{"compound": "double perovskite Ca2GaTaO6", "method": "HSE06 hybrid DFT", "theoretical bandgap [eV]": 6.07}
{"compound": "cesium lead iron chloride Cs2PbFeCl6", "space_group": "Immm", "method": "HSE06 hybrid DFT", "theoretical bandgap [eV]": 3.57}
{"compound": "Mn4GeAs3", "space_group": "Pmm2", "method": "r2SCAN meta-GGA", "K_0 [GPa]": 65}
{"compound": "magnesium aluminum telluride MgAl2Te4", "space_group": "P-42m", "method": "r2SCAN+rVV10", "theoretical bandgap [eV]": 2.01}